Simulation summary

According to r2SCAN, CuSbF<sub>6</sub> (Fm-3m, cubic) has a formation energy of -2.18 eV/atom.
At the HSE06+D3 level, Bi<sub>14</sub>Te<sub>13</sub>S<sub>8</sub> (R3, rhombohedral) shows a volume of 29.4 Å³/atom.
According to r²SCAN+D4, IO<sub>3</sub> (P-1, triclinic) has a bulk modulus of 45 GPa.
According to r²SCANh, Sr16Ge16O47S (I4/mmm) has a volume of 11.1 Å³/atom.
According to PET-MAD, on structures that it relaxed and DFT didn't, the (11-21) Fe2P-type Pt<sub>2</sub>Ge surface (P-62m, hexagonal) (remark: on the second side of (11−21), O next to Ge, H to Pt) has a barrier to splitting gaseous H2O by a learned potential, which relaxed the structures of 0.53 eV, a barrier to splitting adsorbed H2O by a learned potential, which relaxed the structures of 0.71 eV, a transition-state energy for splitting H2O by a learned potential, which relaxed the structures of 0.53 eV and an energy of H2O's fragments side by side by a learned potential, which relaxed the structures of 0.20 eV.
At the r²SCANh level, Ce<sub>2</sub>PbC<sub>2</sub> (C2/c, monoclinic) shows a formation energy of -0.54 eV/atom.
According to r2SCAN, the (110) B2 FeCo surface has a work function of 4.92 eV.
According to r²SCAN+U, under hydrostatic pressure, CaCu<sub>3</sub>O<sub>4</sub> (Pm-3n, cubic) has a bulk modulus under hydrostatic pressure of 166 GPa.
According to r2SCAN, the (0001) Ti<sub>3</sub>C<sub>2</sub>Se<sub>2</sub> surface (R-3m, rhombohedral) has a surface energy of 0.04 J/m2.
At the r2SCAN level, Cu<sub>15</sub>Te<sub>8</sub> (P3m1, trigonal) shows a formation energy of -0.06 eV/atom.
According to r²SCAN+rVV10, CaPdGa<sub>2</sub> (Cmcm, orthorhombic) has a formation energy of -0.70 eV/atom.
According to r2SCAN, MoPt<sub>5</sub> (C2/m, monoclinic) has a net magnetic moment of 0.00 μB/atom.
According to r²SCAN+U ΔSCF, scaled to measurement, Ba<sub>2</sub>Cd<sub>2</sub>(PO<sub>4</sub>)<sub>2</sub>(SeO<sub>3</sub>) (P2<sub>1</sub>/c, monoclinic) has an estimated energy of Ce³⁺'s lowest 4f-5d absorption of 4.01 eV.
At the PET-MAD level, the (11-1) Sr<sub>2</sub>FeTaO<sub>6</sub> surface (P2<sub>1</sub>/c, monoclinic) shows an adsorption energy of whole H2 by a learned potential, which relaxed the structures of -0.18 eV.
According to r²SCAN+rVV10, the (210) GdRhTe surface (F-43m, cubic) has a surface energy of 1.26 J/m2.
According to r2SCAN, the (001) BaV<sub>2</sub>O<sub>6</sub> surface (Pnma, orthorhombic) has an adsorption energy of H on an anion of -0.54 eV.